Calculated properties

- AuNbTa (P4/nmm, #129): DFT (PBEsol) energy of formation -0.14 eV/atom
- AlTaZr (Cmme, #67): PET-OMAD-S (machine-learned potential) energy of formation -0.06 eV/atom
- BaAg2Al (R-3m): HSE06 hybrid DFT energy of formation -0.24 eV/atom
- As₄GeMg₂Si (I-4, #82): r2SCAN meta-GGA energy of formation -0.40 eV/atom
- PdTeY₂ (R-3m, #166): DFT (PBEsol) energy of formation -1.05 eV/atom
- In₅Ti₃ (Pmmm, #47): AM05 (remark: doubtful: it includes the strain energy of another functional's geometry) energy of formation -0.15 eV/atom
- Au₂InPd (P4/mmm, #123): r2SCAN meta-GGA energy of formation -0.31 eV/atom
- CoAsS (Pca21): r2SCAN meta-GGA energy of formation -0.50 eV/atom
- V2Mn (I4/mmm): PET-OMat-S (machine-learned potential) energy of formation -0.24 eV/atom
- In₂P₄SnZn (I-42m, #121): MACE-MPA-0 (machine-learned potential) energy of formation -0.21 eV/atom
- NaMnSe2 (I-4m2): DFT-LDA energy of formation -0.43 eV/atom
- Hf₂Ir₃Sc (P4/mmm, #123): HSE06 hybrid DFT energy of formation -1.10 eV/atom
- SrTa2O6 (P4/mmm): DFT (PBEsol) energy of formation -3.07 eV/atom
- Ta2W4Ti (R-3m): PET-OMat-S (machine-learned potential) energy of formation -0.05 eV/atom
- Al4ZrTiO10 (Amm2): DFT-LDA (remark: doubtful: it includes the strain energy of another functional's geometry) energy of formation -3.47 eV/atom
- AgAuZnGeSe4 (I-4): DFT (PBEsol) energy of formation -0.23 eV/atom